Simulation summary

* orthorhombic ordered Mg₀.₅Hg₀.₅Se (space group Pmn2₁): LDA (remark: without LO-TO splitting) highest phonon wavenumber at q = 0 (without LO–TO splitting) 263 cm^-1
* rhombohedral SnAsS₃ (space group R3̄): PBEsol hole effective mass (harmonic mean over directions) 0.678 m₀
* TaW3N4 (space group Amm2): PBEsol DOS within ~0.2 eV of E_F 0.453 states/eV per atom, Hill shear modulus 197.3 GPa, Young's modulus (Voigt–Reuss–Hill average) 507.1 GPa, ν_H 0.285, longitudinal wave speed c_L in a polycrystal 6.393 km s⁻¹, polycrystalline shear wave velocity 3.506 km s⁻¹
* orthorhombic NiCo₃ (space group Pmmm): PBEsol volume per atom 10.4 Å³ per atom